Simulation summary

Ca₂LaTaO₆ [C2/m, no. 12] by r2SCAN → calculated smallest direct gap 4.155 eV